We ran r²SCAN ΔSCF on r²SCAN+rVV10 geometries on a Cl atom (in Cl2Mo; bonded to Mo, and to Mo of the surface) of the adsorbed product of the step MoCl3* → MoCl2* + Cl* (earlier: MoCl5 dissociates at its bond to Cl, then the fragment gives Cl to the face) on bare Mo(110) (coverage 0.89 per nm²) (remark: its lab check passed, but had no case like this; the product may have lower forms) and found that its core-level Cl 2p3/2 binding energy (from the Fermi level, calibrated to one measured line) is 198.85 eV.
When a Cl atom (in Cl3HTa; bonded to Ta; Cl-Ta 2.25 Å) of the adsorbed product of the step O-TaCl4* + SiH4 → O-TaHCl3* + SiH3Cl (earlier: TaCl5 binds at O-H and loses Cl as HCl) on (101)-oriented α-cristobalite SiO2 with a single-silanol surface concentration of 4.9 × 10¹⁴ cm⁻² (adsorbed at an areal density of 0.61/nm²) is calculated with PBEsol ΔSCF on r²SCAN+rVV10 geometries (remark: its lab check passed, but had no case like this; the product may have lower forms), the core-level Cl 2p3/2 binding energy (from the vacuum level of the adsorbate-free surface, calibrated to one measured line) is 205.65 eV.